Computed values

PBE0-D3(BJ) on r2SCAN+rVV10 geometries run on OSG (SiCOH) with one methyl group per Si atom (modeled as Si22C22O33H66), reaction Si-O + HBr → Si-Br + H-O of one molecule with one Si-O bond, arithmetic mean across 3 typical bonds (remark: barely checked against measurements; the glass is a bond-switching model; probably about 0.2 eV too low, to judge by coupled cluster on molecules) finished: transition-state energy (relative to the free gas and the empty glass) = 1.19 eV, activation barrier (from the molecule's lowest state beside the bond) = 1.36 eV
LAK + Landauer transport run on bcc W(110)/bcc Mo(110) (2 ML)/bcc W(110) trilayer, listed bottom to top, strain ≤ 0.4%, close-packed rows parallel (remark: the same calculation in r2SCAN missed its lab check on sharp joins of pure metals; an idealized interface) finished: specific resistance = 0.188 fΩ m², mean electron reflection probability = 11.9 %, Landauer conductance per area = 0.6323 ×10¹⁵ S/m²
r2SCAN+rVV10 run on Sc_Ga–V_N complex at the 180° (21-30) domain wall in wurtzite GaN, kinked IDB*, kink spacing 2½ cells, migrating by kink motion, charge state +1, defect at fractional coordinates (0.333, 0.667, 0) and (-0.333, 0.333, 0) of the nonpolar parent cell, one defect per 87 Å² of wall finished: shortest bond of Sc (at its best place at the wall) = 2.01 Å, Bader charge of Sc (at its best place at the wall) = 1.84 e, shortest bond of Sc (in its preferred domain) = 2.02 Å, Bader charge of Sc (in its preferred domain) = 1.83 e
r2SCAN-D4//PBE0-D3(BJ) run on gas-phase reaction Rh(EtCp)(C2H4)2 → Rh(C2H4)2 + EtCp (remark: not checked against measurements) finished: bond dissociation enthalpy at 298 K = 330.5 kJ/mol
LAK ΔSCF on r2SCAN geometries run on amorphous indium gallium oxide with an atomic In:Ga ratio of 1:1, In atom (with a share of the trapped electrons; neighbours O at 2.17, 2.21, 2.23 and 2.29 Å; nearest metal In at 2.87 Å; 1.83 Å from the defect) at an O vacancy (charge 0; the missing O was bonded to 2 In and 1 Ga; nearest metals In at 1.6 Å, In at 1.8 Å, Ga at 2.2 Å, Ga at 3.6 Å and Ga at 3.7 Å) (remark: not checked against measurements; a learned potential made the glass) finished: core-level In 3d binding-energy shift (relative to its element's mean in the defect-free film) = -0.40 eV
r2SCAN with semicore states run on amorphous indium zinc oxide with an atomic In:Zn ratio of 1:2, O atom (bonded to 4 Zn at 1.88 to 2.28 Å), quenched sample no. 1, free of defects (remark: such values missed their lab check; a learned potential made the glass) finished: quadrupole coupling C_Q of ¹⁷O = 2.57 MHz
rev-vdW-DF2 run on the reaction H2O* + O* → 2 OH* on Ni(111) finished: O-H distance in the transition state (breaking bond) = 1.65 Å, H-O distance in the transition state (forming bond) = 1.02 Å, magnitude of the transition state's imaginary frequency (rigid slab) = 25 cm-1, net Bader charge on the adsorbate in the transition state = -1.01 e, zero-point correction to the forward barrier = -0.05 eV
harmonic transition-state theory on RPBE//rev-vdW-DF2 run on reaction Ru(C6H6)(chd)* → Ru(cyclo[CCHCHCHCHCH])(chd)* + H* on Ru(10-11), chd: 1,3-cyclohexadiene finished: log10 of the forward rate constant in s⁻¹ (200 °C) = 5.9, log10 of the forward rate constant in s⁻¹ (300 °C) = 7.2, log10 of the forward rate constant in s⁻¹ (400 °C) = 8.2, log10 of the backward rate constant in s⁻¹ (300 °C, per site at unit coverages) = -12.3, log10 of the reaction probability per collision from the gas (300 °C) = -9.8
transition-state theory on r2SCAN+rVV10 run on Si(110) with H termination away from the reaction site, reaction PH3(g) → PH2* + H* (dissociative adsorption) at two bonded surface atoms (bare Ge and bare Ge), 1.25 nm² supercell (remark: this method missed its lab check on barriers) finished: log10 of the rate of crossing the barrier in s⁻¹ (from the gas at 1 Torr, per free site, 400 °C) = 2.9, log10 of the rate of crossing the barrier in s⁻¹ (from the gas at 1 Torr, per free site, 600 °C) = 2.8, log10 of the rate of crossing the barrier in s⁻¹ (from the gas at 1 Torr, per free site, 800 °C) = 2.7, log10 of the rate of crossing the barrier in s⁻¹ (from the gas at 1 Torr, per free site, 1000 °C) = 2.7, log10 of the rate constant of crossing the barrier in s⁻¹ (from the adsorbed state, 400 °C) = 7.3, log10 of the rate constant of crossing the barrier in s⁻¹ (from the adsorbed state, 600 °C) = 8.4
r2SCAN+rVV10 run on Ir(111) substrate with a pseudomorphic Rh coating, θ = 1 ML finished: work function = 5.15 eV, shortest distance from the first layer to substrate Ir = 2.66 Å, Bader charge per atom of the first layer = -0.02 e, magnitude of the top layer's Hirshfeld spin moment per atom = 0.22 μB, top layer's d-band centre relative to the Fermi level = -1.92 eV
r2SCAN+rVV10 run on bare TiN(100) slab, reaction BuCCH → C6H9* + H* (by C-H scission, on the surface's metal atoms; BuCCH = 1-hexyne), surface cell area 1.16 nm² (remark: not checked against measurements) finished: reaction energy (from the separated reactants to the adsorbed products, with the surface annealed) = -0.65 eV
optB88-vdW//rev-vdW-DF2 run on O-transfer step from adsorbed MoO2Cl2 to the Mo(110) surface, MoO2Cl2* → MoOCl2* + O* (remark: this method puts whole depositions too far uphill) finished: reaction energy (each species adsorbed separately) = -0.39 eV
r2SCAN on HSE06 geometries run on aluminum nitride, arsenic at the aluminum position, charge -1, spin 1/2, about Cs symmetry, nucleus: As with 2 N at 1.95 Å, part of the defect and with the most spin (remark: this charge is never the stable one) finished: quadrupole coupling eQVzz/h of ⁷⁵As = -177 MHz, net spin on the atom (in its Voronoi cell) = 0.459 electrons
RPBE run on interstitial O at the Σ11 (113)[1-10] symmetric tilt grain boundary in L12 Al3Sc, 0.9 solute atoms/nm² (remark: not checked against measurements) finished: segregation energy from the same sort of site in bulk Al3Sc (negative if bound) (most stable site) = -0.98 eV
a mean-field microkinetic model on optB88-vdW//rev-vdW-DF2 (worse than guessing on published processes) run on thermal ALD of IrAl on Al/Ir-terminated IrAl(110) using IrH(PF3)4 and then Al(C2H5)3, doses: 10 Pa for 2 s then 100 Pa for 10 s, with 5 s purges (remark: this model missed its lab check; growth from the precursor alone may be false; no growth of IrAl, with solid C favoured; that may be false, as this functional puts deposition too far uphill; not yet steady) finished: net Al growth per cycle (200 °C) = 0.0087 atoms/nm², net Ir growth per cycle (200 °C) = 0.00 atoms/nm²
LAK run on cubic indium monotelluride (Fm-3m), crystal structure from r2SCAN (remark: without dispersion, so weakly bound layers or chains may lie too far apart) finished: ballistic conductance per area (across the (001) plane) = 0.552 ×10¹⁵ S/m², ballistic conductance per area (across the (110) plane) = 0.619 ×10¹⁵ S/m², ballistic conductance per area (across the (111) plane) = 0.639 ×10¹⁵ S/m²
ωB97X-D3(BJ) run on gaseous LaH2(OH), name: dihydrido(hydroxo)lanthanum finished: Hirshfeld charge on the La atom = 0.90 e, Hirshfeld charge on each lone H on the central La = -0.29 e, Hirshfeld charge on the hydroxo ligand = -0.32 e
DD-PBE0 on HSE06 geometries run on β-silicon nitride (P63/m), chromium at the silicon position, q = -2, S = 2, approx. Cs point group finished: net spin on all the Cr atoms = 3.50 electrons, net spin on all the N atoms = 0.33 electrons, net spin on all the Si atoms = 0.17 electrons
r2SCAN+rVV10//rev-vdW-DF2 run on the reaction SiI2* → SiI* + I* on Si-terminated C54-TiSi2(111) precovered with 17.6 Si per nm², 1.36 nm² cell (remark: the same calculation in rev-vdW-DF2 missed its lab check on clean surfaces' barriers; the layer has a lower arrangement that the search missed; the surface itself rearranges; the layer rearranges into a lower form than its reference; the search may have missed a lower arrangement of the layer; the clean surface's value is doubtful) finished: energy of the transition state less that on the clean surface, both relative to the gas = -0.76 eV
DFT (r2SCAN) run on Ti2AlC (P63/mmc), Co migration by the vacancy mechanism, on Al's site, paired with a vacancy of Al finished: Bader charge of Co (in the lowest state) = -1.64 e, magnetic moment of Co (in the lowest state) = 1.52 μB, relaxation volume (in the lowest state) = -3.1 Å³, shortest Co-Al distance (in the lowest state) = 2.50 Å, shortest Co-Ti distance (in the lowest state) = 2.71 Å
ωB97M-V//ωB97X-D3(BJ) run on gaseous GaH3(C2H4), name: (ethylene)trihydridogallium finished: H 1s share of the orbital emptied by vertical ionization = 64 %, Ga 4p share of the orbital emptied by vertical ionization = 27 %, share of the orbital emptied by vertical ionization that lies outside the free atoms' occupied shells = 4 %, root-mean-square radius of the orbital emptied by vertical ionization = 1.8 Å
r2SCAN+rVV10 run on calcium- and hafnium-codoped wurtzite AlN, with 16.7% and 16.7% of cation sites occupied, respectively, (0001) growth plane, -2% biaxial strain, disorder represented by a single quasi-random Al32Ca8Hf8N48 supercell (remark: this method missed its lab check) finished: optical permittivity perpendicular to c = 4.95, optical permittivity along c = 5.11
r2SCAN on r2SCAN+rVV10 geometries run on α-cristobalite SiO2(101) with 4.9 Q³ silanols/nm², C atom (in C3H8ClOSi; bonded to 2 H, C and Si) of the adsorbed product of the step O-Si(nPr)Cl2* + H2O → O-Si(nPr)Cl(OH)* + HCl (earlier: Si(nPr)Cl3 binds at O-H and loses Cl as HCl), adsorption density 0.61 nm⁻² (remark: the product may have lower forms) finished: Bader charge of C (ground state) = -0.76 e, Bader charge of C (with the core hole, counting its charge) = -1.40 e, adsorbate's gain of Bader electrons with the core hole (which overstates the charge transfer) = 0.08
PBE0-D3(BJ)/SMD//B3LYP-D4 run on aqueous cleavage of the Si-O bond of Si(CH2NH2)(OH)2-OSiH3 (a cluster model of a low-k film or a silane's monolayer) by HF with H3O⁺, with 3 extra water molecules treated explicitly, 1 mol L⁻¹ preassembled etchant, via an associative pathway (remark: this method missed its lab check) finished: Gibbs energy of the reactant complex relative to the separated reactants (25 °C) = -71.4 kJ/mol, Gibbs energy of the first transition state relative to the separated reactants (Si-F forms, 25 °C) = -42.0 kJ/mol, Gibbs energy of the first intermediate relative to the separated reactants (adduct, 25 °C) = -58.4 kJ/mol, Gibbs energy of the second intermediate relative to the separated reactants (adduct, 25 °C) = -51.6 kJ/mol, Gibbs energy of the third transition state relative to the separated reactants (Si-O breaks, 25 °C) = -50.1 kJ/mol, Gibbs energy of the product complex relative to the separated reactants (25 °C) = -79.2 kJ/mol
r2SCAN+rVV10 run on one K atom on suspended single-layer 1H-WSe2 with a pair of neighbouring V_Se in the upper face, as adsorbed, incident from above (remark: this method missed its lab check) finished: height above the sheet's mid-plane = 3.37 Å
LAK on r2SCAN geometries run on amorphous In-Ga-Zn-O (In:Ga:Zn = 10:1:1), O atom (bonded to 3 In at 2.08 to 2.27 Å), quenched sample no. 1, free of defects (remark: such values missed their lab check; a learned potential made the glass) finished: quadrupole coupling C_Q of ¹⁷O = -2.60 MHz
DFT (r2SCAN) run on the fcc Cu(111) / hcp Ru(0001) junction, listed from the bottom up, coherent, strained by up to 3.5%, close-packed rows parallel (remark: an idealized interface) finished: net Bader charge per area of the lower Cu = 0.4 e/nm², net Bader charge per area of the upper Ru = -0.4 e/nm²
r2SCAN+rVV10//rev-vdW-DF2 run on the reaction Al(EtCp)Cl* → Al(EtCp)* + Cl* on Al/Co-terminated CoAl(110) (remark: this method puts whole depositions too far uphill; the slab's lower magnetic state isn't used) finished: reaction energy (each species adsorbed separately) = 0.31 eV
PBE0-D3(BJ)//ωB97X-D3(BJ) run on gas-phase dissociative ionization e⁻ + AsH(OMe) → AsH + OCH3⁺ (rearranged) + 2 e⁻ (remark: not checked against measurements) finished: thermochemical threshold energy at 0 K = 10.03 eV
HISS run on +2 charge state of a peroxide created by self-trapping of holes in a-In-Ga-O (In-to-Ga ratio of 1 to 2), on atoms within a few Å of an O site at the top of the valence band, originally bonded to Ga at 1.81 Å, Ga at 1.86 Å (remark: a learned potential made the glass; not checked against measurements, and a related check on crystals missed; one site in one model) finished: transition level below conduction band (+2/0) = 2.28 eV, transition level above valence band (+2/0) = 1.51 eV
LC-ωPBE-D3(BJ)/SMD//B3LYP-D4 run on aqueous cleavage of the Si-O bond of Si(OH)3-OSO2OH (a cluster model of SiO2 in sulfuric acid) by acid hydrolysis with H3O⁺, associative pathway, 3 additional explicit waters, etchant concentration 1 mol/L (remark: this method missed its lab check; probably too high, as the hydronium must stay beside the bond) finished: Gibbs energy barrier at 25 °C (largest rise from the reactants or any minimum reached first) = 33.2 kJ/mol, log10 of the Eyring rate per bond in s⁻¹ (25 °C, 1 mol/L of etchant) = 7.0
RPBE//r2SCAN+rVV10 run on otherwise clean Si(001)-2×1 with one Sb atom replacing the atom at the nearest equivalent top site not bonded to the site, reaction Cl* + H* → HCl(g) (recombinative desorption) at the two atoms of one dimer (Si-Cl and Si-H), 2.36 nm² supercell (remark: not checked against measurements) finished: reaction energy (to the separated products) = 2.37 eV, reaction energy (to the adsorbed products, before desorption) = 2.43 eV, desorption energy of the gaseous product = -0.06 eV